We ran r²SCAN on monoclinic Ti4Ta9V5Ge6C12 (Cm) and found that its area of the smallest cell lattice-matched to 4H-SiC(0001) to within 2% is 25 Å² and its misfit strain for the best simple match to 4H-SiC(0001) is 1.2 %.